Calculated properties

- Sc5MgPd6 [Immm]: r²SCAN hyperbolic window width 0.00 eV, mean interband ε″ (800–2500 nm) 22
- Ni₃Te₂ [Ibam]: r²SCAN hyperbolic window width 0.00 eV, mean interband ε″ (800–2500 nm) 39
- CaAu₂Ga₆ [P4/mmm]: r²SCAN hyperbolic window width 0.00 eV, mean interband ε″ (800–2500 nm) 65
- Pd2Zn6Al [C2/m]: r²SCAN hyperbolic window width 0.00 eV, mean interband ε″ (800–2500 nm) 39
- CaCu₂Ga₂ [I4/mmm]: r²SCAN hyperbolic window width 0.00 eV, mean interband ε″ (800–2500 nm) 25
- Ti₃Al₅ [I4/mmm]: r²SCAN hyperbolic window width 0.00 eV, mean interband ε″ (800–2500 nm) 30
- Mg₆AgSn [P6̄m2]: r²SCAN hyperbolic window width 0.00 eV, mean interband ε″ (800–2500 nm) 70
- In2Ga3Bi [C2/m]: r²SCAN hyperbolic window width 0.00 eV, mean interband ε″ (800–2500 nm) 70